1. CeOsSi2 [Immm]: DFT (PBE) mass density 8.67 g/cm3, energy relative to the most stable decomposition products 85 meV per atom, cohesive energy 6.11 eV/atom, total DOS at the Fermi energy 1.04 per eV per atom
2. NH3Cl2 [R3m]: r2SCAN+D4 net spin moment 0.00 μB/atom
3. RbCoMn3O8 [R-3m]: r2SCAN+rVV10 atomic volume 14.3 Å³/atom
4. NiHPO4·4H2O [P1]: r2SCAN+U+rVV10 maximum local magnetic moment 1.74 μ_B, net magnetization 0.00 T, FM stabilisation energy against the most favourable competing order -2 meV per magnetic atom
5. LaPt3S4 [Pm-3n]: r2SCAN meta-GGA mass density 9.28 g/cm3, cohesive energy 5.18 eV/atom, total DOS at the Fermi energy 0.452 per eV per atom
6. Rh2AsSe3 [P21]: r2SCAN+rVV10 E_f -0.57 eV/atom
7. CsCr(SeO4)2 [P-3]: r2SCAN meta-GGA mass density 3.99 g/cm3, energy relative to the most stable decomposition products -23 meV per atom, cohesive energy 3.98 eV/atom
8. CsSnI2Br [Pnma]: r2SCAN+rVV10 shear elastic modulus 8 GPa, Young's modulus 20 GPa
9. KPdMoF6 [P4/nmm]: r2SCAN+U E_f -2.38 eV/atom
10. K2PdSb2 [Cmcm]: r2SCAN meta-GGA mass density 4.53 g/cm3, energy relative to the most stable decomposition products 133 meV per atom, cohesive energy 2.64 eV/atom, total DOS at the Fermi energy 0.43 per eV per atom
11. La2Re2O7 [Fd-3m]: r2SCAN meta-GGA maximum local magnetic moment 1.42 μ_B, net magnetization 0.00 T, FM stabilisation energy against the most favourable competing order -111 meV per magnetic atom
12. Pt2MnSi [I4/mmm]: r2SCAN meta-GGA mass density 13.71 g/cm3, energy relative to the most stable decomposition products 186 meV per atom, cohesive energy 5.36 eV/atom, total DOS at the Fermi energy 0.33 per eV per atom
13. Cs2Cr2Cl5F [Cc], transition: Néel: r2SCAN+U+rVV10 fit to orders Curie-Weiss temperature from energy mapping 59 K, magnon bandwidth W from a fit to the energies of magnetic configurations 36 meV, spin-wave velocity (total-energy mapping) 5.8 km s⁻¹
14. ordered Cd0.5Zn0.5Cl2 [Pc]: r2SCAN+rVV10 E_f -1.41 eV/atom
15. Ca3Ir4Sb4 [I-43m]: r2SCAN meta-GGA atomic volume 23.4 Å³/atom
16. Sr2NI (strontium nitride iodide) [R-3m]: diffusion Monte Carlo on cohesion (with LDA's fixed nodes, against r2SCAN) DMC correction to the cohesive energy 0.00 eV/atom
17. KPt4Ge2 [Cmmm]: r2SCAN meta-GGA net spin moment 0.00 μB/atom
18. CaTi2O5 [Cmcm]: r2SCAN meta-GGA mass density 3.56 g/cm3, energy relative to the most stable decomposition products 68 meV per atom, cohesive energy 6.54 eV/atom
19. CsLiCl2 [P-4m2]: r2SCAN+rVV10 mass density 3.24 g/cm3, energy relative to the most stable decomposition products 25 meV per atom, cohesive energy 3.47 eV/atom
20. UHgP [P63/mmc]: DFT (PBE) E_f 0.04 eV/atom
21. Tl4PbTe3 [R-3m]: r2SCAN+rVV10 E_f -0.36 eV/atom
22. Ni3Bi2S2 [Pmm2]: r2SCAN+rVV10 E_f -0.24 eV/atom
23. half-Heusler ScPdSb [F-43m]: r2SCAN meta-GGA shear elastic modulus 51 GPa, Young's modulus 132 GPa
24. Ni2ZrAl [P63/mmc]: r2SCAN meta-GGA net spin moment 0.00 μB/atom